Calculated properties

Mg13ZnGe14Sb27P (P1, triclinic), element: P; PBEsol, harmonic; lowest zone-centre optic phonon wavenumber calculated with PBEsol (negative when imaginary): 32 1/cm; PBEsol maximum zone-center phonon frequency without the nonanalytic term: 333 1/cm; PBEsol minimum phonon frequency ω_min (negative if imaginary, otherwise set to 0): 0 1/cm; highest phonon frequency calculated with PBEsol: 333 1/cm; centroid of the PBEsol phonon density of states: 152 1/cm; PBEsol first phonon gap edge ratio (upper/lower, 1 if gapless): 1.18